Computed values

According to PET-OMAD-S (machine-learned potential), Hf2 N4 Si1 in Pm has a heat of formation of -1.32 eV/atom.

According to PET-OMat-S (machine-learned potential), La2Cu2I in P-6m2 has a heat of formation of -0.65 eV/atom.

At the DFT-PBEsol level, Hg1 Pb1 S2 in P-4m2 shows a heat of formation of -0.20 eV/atom.

According to r2SCAN+D3(BJ), Cl4 Cu1 Ga1 in P2/m has a heat of formation of -1.02 eV/atom.